First-principles data

Formula & Case & Functional & Remark & Harmonic wavenumber [cm-1] \\
\hline
SiO$_{2}$(101) (α-cristobalite, 4.9 single silanols/nm²) & band of the rock of CH2 bonded to C and N (mixed with the C-C stretch of CH2 bonded to C and N; the 3rd highest in wavenumber of 4 such; one mode per cell) at the reacting site after the step O-H* + SiMe3(NC4H8) → O-SiMe2(NC4H8)* + CH4, 1.6 nm² supercell & r²SCAN+rVV10 & such values missed their lab check in r2SCAN+rVV10; the product may have lower forms & 956 \\